First-principles data

1. bare (111) face of copper, reaction SiMe(NMe2)3 → SiMe(NMe2)2* + NMe2* (SiMe(NMe2)3 = tris(dimethylamino)(methyl)silane), 10 Pa gas pressure, 0.88 nm² cell: transition-state theory on rev-vdW-DF2//r2SCAN+rVV10 (remark: this method missed its lab check on sticking probabilities; crowded by its periodic images; with estimated vibrations) log10 k$_{fwd}$ (k$_{fwd}$ in s⁻¹, adsorbed reactant) at 250 °C 0.9
2. the aqueous cleavage of the Zr-O bond of Zr(OH)3-OZr(OH)3 (a cluster model of ZrO2) by F⁻, 3 further explicit waters, etchant at 1 mol/L, a path on which the metal first binds the new group: ωB97M-V/SMD//B3LYP-D4 (remark: this method missed its lab check; the change with temperature is unreliable; the metal has fewer neighbors than in many solids, so may react far more easily than its film; the metal may hold too few waters; ωB97M-V's barriers on metals are below measured ones; forms with a further bridge, which can be much lower, were left out) activation free energy at 80 °C (largest rise from the reactants or any earlier minimum, on or off the pathway) 55.2 kJ mol⁻¹, base-10 logarithm of the per-bond Eyring rate in s⁻¹ at 80 °C and an etchant concentration of 1 mol L⁻¹ 4.7
3. reaction C$_2$H$_5$I(g) + e⁻ → C$_2$H$_5$⁻(g) + I(g), parent molecule: iodoethane: B2GP-PLYP-D3(BJ)//ωB97X-D3(BJ) (remark: not checked against measurements) minimum energy thermochemically required for the reaction at 0 K 2.62 eV
4. amorphous In-Ga-Zn oxide (In:Ga:Zn = 1:1:2), O atom (bonded to 1 In, 1 Ga and 1 Zn; 3.31 Å from the defect) at interstitial H (charge +1; as a hydroxyl; nearest metals Zn at 2.3 Å, In at 2.6 Å, In at 2.8 Å, Ga at 2.8 Å and Zn at 3.3 Å): r²SCAN (remark: such values missed their lab check; a learned potential made the glass) ¹⁷O C_Q 3.80 MHz, EFG tensor asymmetry 0.74
5. hexagonal LiPd (P-6m2, hexagonal): r2SCAN + spin-orbit coupling (remark: not checked against measurements) a-axis ρ₀λ figure of merit in the constant-mean-free-path approximation 8.99 ×10⁻¹⁶ Ω m², (ρ₀λ)_c, constant mean free path 35.0 ×10⁻¹⁶ Ω m², product of bulk resistivity and electron mean free path, averaged over current directions, with constant mean free path 12.0 ×10⁻¹⁶ Ω m²
6. a-Al$_2$O$_3$ slab with 7.2 surface OH per nm², MoO2Cl2 adsorbed on a full inhibitor layer of tris(dimethylamino)(methyl)silane (bound by SiMe(NMe2)3 + H* → SiC5H15N2* + C2H7N; 1.8 per nm²), 1.11 nm² of surface per supercell: r2SCAN+rVV10 (remark: one patch of a glass that a learned potential made; the slab has a lower form) d$_{min}$(O_molecule–H_surface) 1.77 Å, d$_{min}$(Mo_molecule–N_inhibitor) 2.28 Å, height of the precursor's Mo relative to the undisturbed layer's topmost non-H atom -1.2 Å, net charge of the adsorbed molecule by Bader charge analysis -0.32 e
7. initially clean bixbyite Y$_2$O$_3$(111) after adsorption of 9.3 HF/nm², periodic surface cell, 1.94 nm² in area: r2SCAN+rVV10 (remark: a rebuilt layer, which a real surface needn't reach) mean atoms-in-molecules (AIM) charge by Bader partitioning for added F with Y coordination number 3 -0.84 e, mean F-Y bond distance for added F coordinated to 3 Y 2.370 Å
8. the reaction SiI2CH3* → SiICH3* + I* on Si-terminated TaSi2(10-12): harmonic transition-state theory on rev-vdW-DF2 (remark: this method missed its lab check on barriers; the surface itself rearranges) log10 of the reverse rate constant in s⁻¹ at 300 °C, per site at unit coverages 8.4
9. tetragonal LaRu$_2$Ge$_2$ (I4/mmm, tetragonal), cell and coordinates from the r²SCAN meta-GGA: HSE06 + Boltzmann transport with a constant mean free path (remark: the same calculation in r2SCAN missed its lab check; so anisotropic that a polycrystal's value can lie far from the mean) Hall carrier concentration n$_H$ at 295 K (from the magnitude of the mean R$_H$) 2.73 ×10²² cm⁻³, μ$_H$/λ at 295 K (mean free path λ in nm) 1.25 cm²/(V s)
10. hydroxylated monoclinic HfO$_2$(-111) surface (2.3 terminal OH/nm², 2.3 bridging OH/nm²), C atom (bonded to H, 2 C and Ru; one of 9 alike) of intact adsorbed RuCp2, coverage 0.76 × 10¹⁴ cm⁻²: r2SCAN on r2SCAN+rVV10 geometries ground-state Bader charge of C -0.13 e, QTAIM charge of C in the presence of the core hole, including the hole's charge -1.23 e, ΔN$_{Bader}$ of the adsorbate (core-hole state minus ground state, overestimates charge transfer) 0.09, max–min spread in initial-state C 1s chemical shifts among like atoms 0.07 eV
11. Rh vacancy on the Rh/Si-terminated (100) surface of B20 RhSi, most stable bulk-truncated termination: PBEsol + transition-state theory with r2SCAN vibrations (remark: the same calculation in r2SCAN missed its lab check on pure metals' adatoms) log₁₀[D/(cm² s⁻¹)] of the defect itself at 300 °C in the faster of two perpendicular surface directions -21.4, stoichiometric-crystal log₁₀ of the surface mass-transport coefficient δD in cm³/s at 100 °C, along the easier of two perpendicular surface diffusion directions -54.4, stoichiometric-crystal log₁₀ of the surface mass-transport coefficient δD in cm³/s at 300 °C, along the easier of two perpendicular surface diffusion directions -38.3, stoichiometric-crystal log₁₀ of the surface mass-transport coefficient δD in cm³/s at 400 °C, along the easier of two perpendicular surface diffusion directions -33.8
12. gas-phase dissociative ionization e⁻ + AlEtCl → AlCl + C2H5⁺ + 2 e⁻: B2GP-PLYP-D3(BJ)//ωB97X-D3(BJ) (remark: not checked against measurements) minimum energy thermochemically required for the reaction at 0 K 9.31 eV
13. protonolysis reaction MoCl$_5$ + (CH$_3$)$_3$CNH$_2$ → Mo((CH$_3$)$_3$CNH)Cl$_4$ + HCl in the gas phase: transition-state theory with Eckart tunneling on PW6B95-D3(BJ)//ωB97X-D3(BJ) (remark: the same calculation in ωB97M-V missed its lab check on rates) common logarithm of the high-pressure limiting rate coefficient in cm³ molecule⁻¹ s⁻¹ at 100 °C -18.2, common logarithm of the high-pressure limiting rate coefficient in cm³ molecule⁻¹ s⁻¹ at 200 °C -17.7, common logarithm of the high-pressure limiting rate coefficient in cm³ molecule⁻¹ s⁻¹ at 300 °C -17.3, common logarithm of the high-pressure limiting rate coefficient in cm³ molecule⁻¹ s⁻¹ at 400 °C -17.0
14. native copper oxide modeled as Cu$_2$O(100) with 5.6 bridging OH nm⁻², reaction Ru(tmm)(CO)3 → Ru(tmm)(CO)2* + CO (Ru(tmm)(CO)3 = tricarbonyl(trimethylenemethane)ruthenium), 10 Pa gas pressure, 1.43 nm² cell: transition-state theory on optB88-vdW//r2SCAN+rVV10 (remark: r2SCAN+rVV10 missed its lab check on sticking probabilities; the saddle may be that of another motion) log10 of the net rate per site in s⁻¹ at 150 °C, ignoring competing reactions -9.9, log10 of the net rate per site in s⁻¹ at 250 °C, ignoring competing reactions -8.3, log10 of the net rate per site in s⁻¹ at 350 °C, ignoring competing reactions -7.1, log10 of the net rate per site in s⁻¹ at 450 °C, ignoring competing reactions -6.3
15. amorphous indium gallium zinc oxide with an atomic ratio of In:Ga:Zn = 5:1:3, O atom (neighbours Zn at 2.11 Å (which has 4 O), In at 2.12 Å (5 O), Zn at 2.20 Å (5 O), In at 2.32 Å (5 O); 2.54 Å from the defect) at an O vacancy (charge +2; the missing O was bonded to 3 In; nearest metals In at 2.3 Å, In at 2.6 Å, In at 2.6 Å, Zn at 2.9 Å and In at 2.9 Å): r2SCAN with half a core hole (remark: such values missed their lab check; a learned potential made the glass) shift in the O K-edge absorption threshold with respect to the same atom without the defect -0.45 eV, O K-edge absorption centroid shift relative to the same atom without the defect -0.01 eV
16. rhombohedral yttrium oxyfluoride, P$_\text{O}$ center: DD-RSH-CAM (remark: an unsure finite-size correction; the host's gap may be too wide; this method missed its lab check) (5+/3+) thermodynamic transition level above the valence band edge 4.23 eV, (5+/3+) thermodynamic transition level below the conduction band edge 4.30 eV